DFT results

GeLi2Mn(103) (I4/mmm); r²SCAN; electron work function: 3.02 eV
AlB2Fe2(041) (Pbam); r²SCAN; electron work function: 4.77 eV
CoSi(101) (P21/c), no spin; r²SCAN; electron work function: 4.88 eV; vs measured: CoSi (P213): work function = 4.87 eV (polycrystal)
Ti4Mn2InSn (P-4m2), (111) surface; r²SCAN; electron work function: 3.70 eV
Mn2Nb(100) (I4/mmm); r2SCAN+rVV10; electron work function: 3.79 eV
B4TaTi(10-12) (P6/mmm); r²SCAN; electron work function: 4.46 eV
KTiS2 (R-3m), (10-11) surface; r²SCAN; electron work function: 2.28 eV
Ta2CoB2 (Immm), (103) surface; r²SCAN; electron work function: 4.14 eV